amorphous InGaZnO4 of low density (4.75 g/cm³), Zn atom (bonded to 4 O; 2.94 Å from the defect) at an O vacancy holding one H (charge -1; as H on metal; the missing O was bonded to 1 In and 2 Ga; nearest metals Ga at 1.6 Å, Ga at 1.8 Å, In at 2.3 Å, Zn at 3.2 Å and Zn at 3.2 Å) | r2SCAN meta-GGA (remark: such values missed their lab check; a learned potential made the glass; metals trap two of the electrons, and in HSE06 such forms are almost never as stable as charge +1; the sign means little, as η is near 1) | C_Q(⁶⁷Zn) -26.8 MHz | η (EFG) 1